DFT results

When a Cd(Sn) center in tetragonal rutile SnO2 (charge 0, spin 1, about D2h symmetry, nucleus: Sn with 6 O at 2.04 to 2.07 Å, 2.04 Å from the atom with the most spin, mean of 2 alike) is calculated with HSE06 hybrid DFT (remark: the isotropic part lacks core polarization), the principal ¹¹⁹Sn hyperfine coupling constant of smallest magnitude is 157 MHz, the principal ¹¹⁹Sn hyperfine coupling constant of intermediate magnitude is 158 MHz and the A(¹¹⁹Sn) principal value (largest in magnitude) is 159 MHz. We ran HSE06 hybrid DFT on Sn on C's site next to a vacancy of C in C (space group Fd-3m) (charge 0, spin 1, about D3d symmetry, nucleus: Sn with 6 C at 2.09 Å, part of the defect, 2.09 Å from the atom with the most spin) (remark: the isotropic part lacks core polarization) and found that its principal ¹¹⁹Sn hyperfine coupling constant of smallest magnitude is 1070 MHz, its principal ¹¹⁹Sn hyperfine coupling constant of intermediate magnitude is 1123 MHz and its A(¹¹⁹Sn) principal value (largest in magnitude) is 1123 MHz.